* Mg5ZnO6 [Cmmm], Na(Mg) defect (site 3 of 3), 1 in 20: PBEsol substitutional energy 3.92 eV
* rock-salt ScN [Fm-3m], W(Sc) defect, 1 in 16: PBEsol (remark: doubtful: it includes the strain energy of another functional's geometry) substitutional energy 2.51 eV
* HgZnS2 [R3m], Cu substituting for Zn, 1 in 7: r2SCAN substitutional energy 1.81 eV
* AlGa3O6 [R3], In(Al) defect, 1 in 4: PBEsol substitutional energy 4.37 eV
* beta-Si3N4 [P63/m], Ce(Si) defect, 1 in 12: PBE (remark: doubtful) substitutional energy 2.83 eV
* YSc2N3 [C2/m], C(N) defect (site 2 of 2), 1 in 15: PBEsol (remark: doubtful) substitutional energy 4.11 eV
* WMoS3Te [P3m1], Cl(S) defect (site 1 of 3), 1 in 12: rev-vdW-DF2 substitutional energy 1.56 eV
* Ga3BAs4 [P-43m], S(As) defect, 1 in 16: PBE (remark: doubtful) substitutional energy 0.28 eV
* CsCl-type LaZn, In(Zn) defect, 1 in 16: r2SCAN substitutional energy -0.50 eV
* W2MoN3 [Cm], vanadium substituting for Mo, 1 in 6: r2SCAN substitutional energy -2.21 eV
* Ga2AlP2As [P3m1], C(As) defect, 1 in 4: MACE-MPA-0+D3(BJ) (machine-learned potential) substitutional energy 1.89 eV
* Al2NP [P3m1], Se(P) defect, 1 in 9: PBEsol (remark: doubtful) substitutional energy 0.11 eV
* Mo2S3Te [P3m1], As(Te) defect, 1 in 4: LDA (remark: doubtful: it includes the strain energy of another functional's geometry) substitutional energy 0.17 eV
* WMo3SSe7 [P3m1], Br(Se) defect (site 1 of 7), 1 in 21: PET-OMat-S+D3(BJ) (machine-learned potential) substitutional energy 0.49 eV
* ZrC [P63/mmc], B substituting for C, 1 in 16: PBEsol (remark: doubtful) substitutional energy 1.66 eV
* Ti2CN [I41/amd], O(N) defect, 1 in 8: r2SCAN substitutional energy -1.89 eV
* Sc2InN3 [Immm], O(N) defect (site 1 of 2), under +2.4% of biaxial strain in the (001) plane ({110} on the underlying cubic axes), 1 in 15: PBEsol substitutional energy -2.32 eV
* BaH2 [Fm-3m], Sr substituting for Ba, 1 in 16: SevenNet-l3i5 (machine-learned potential) substitutional energy 0.06 eV
* Co3NiSi8 [Pmmm], Ga(Si) defect (next to 4 Co), 1 in 16: r2SCAN substitutional energy 0.66 eV
* SnGeO4 [Cmmm], Al substituting for Ge, 1 in 4: PBE substitutional energy -1.93 eV
* MgCu4Sn [F-43m], Sb(Sn) defect, 1 in 4: PBE substitutional energy 0.20 eV
* TaNb2N3 [P-6m2], Mo(Ta) defect, 1 in 4: PBEsol substitutional energy 1.30 eV
* ThB2C [R-3m], N(B) defect, 1 in 12: PBEsol substitutional energy 1.45 eV
* RuNiSi4 [P4/mmm], Au(Ru) defect, 1 in 4: PBEsol substitutional energy 1.22 eV